Computed values

1. CaIr4Si2 (space group P4_2/mnm), (001)-oriented surface, 7.6 Å film: PET-OMat-S (machine-learned potential) surface energy per unit area 1.92 J/m^2
2. BaZnGa (space group Pnma), (010)-oriented surface, 7.3 Å film: DFT (LDA) (remark: doubtful: it includes the strain energy of another functional's geometry) surface energy per unit area 0.75 J/m^2
3. Si2C (disilicon carbide) (space group P2/m), (110)-oriented surface, 7.7 Å film: SCAN+rVV10 (remark: doubtful: it includes the strain energy of another functional's geometry) surface energy per unit area 1.80 J/m^2
4. SrInClBr2 (space group P2_1/m), (010)-oriented surface, 7.1 Å film: r2SCAN+SOC surface energy per unit area 0.22 J/m^2
5. NaSO2Br (space group P2_1/m), (010)-oriented surface, 11.0 Å film: DFT-r2SCAN surface energy per unit area 0.12 J/m^2
6. PtGe2 (platinum digermanide) (space group Fm-3m), (110)-oriented surface, 10.6 Å film: optB88-vdW surface energy per unit area 0.82 J/m^2
7. Sc3NiAl3Si2 (space group P-62m), (10-10)-oriented surface, 22.7 Å film: DFT-PBEsol surface energy per unit area 1.55 J/m^2
8. Co2AgAl3 (space group P4/mmm), (110)-oriented surface, 10.0 Å film: DFT-HSE06 (remark: doubtful: it includes the strain energy of another functional's geometry) surface energy per unit area 1.86 J/m^2
9. Mg2LaPd2 (space group I4/mmm), (100)-oriented surface, 10.3 Å film: DFT-HSE06 (remark: doubtful: it includes the strain energy of another functional's geometry) surface energy per unit area 0.97 J/m^2
10. Cu2HgIn2S5 (space group Cm), (010) surface, 3.9 Å film: HISS (remark: doubtful: it includes the strain energy of another functional's geometry) surface energy per unit area 0.36 J/m^2
11. HfCoSi (space group P4/nmm), (100)-oriented surface, 7.4 Å film: HISS (remark: doubtful: it includes the strain energy of another functional's geometry) surface energy per unit area 2.82 J/m^2
12. Zr6IrCu5 (space group Cmmm), (010)-oriented surface, 20.4 Å film: r2SCAN+SOC (remark: doubtful: it includes the strain energy of another functional's geometry) surface energy per unit area 1.72 J/m^2
13. Au3Ag3In2 (space group P3m1), (11-20)-oriented surface, 4.4 Å film: WC (remark: doubtful: it includes the strain energy of another functional's geometry) surface energy per unit area 1.08 J/m^2
14. SrGeOSe2 (space group P2_12_12_1), (100)-oriented surface, 4.6 Å film: r2SCAN+rVV10 surface energy per unit area 0.48 J/m^2
15. Mg2Cd2S3Te (space group P3m1), (11-20) surface, 4.2 Å film: DFT-r2SCAN surface energy per unit area 0.35 J/m^2
16. NaFe2Sb2 (space group I4/mmm), (100)-oriented surface, 3.5 Å film: DFT (LDA) (remark: doubtful: it includes the strain energy of another functional's geometry) surface energy per unit area 0.92 J/m^2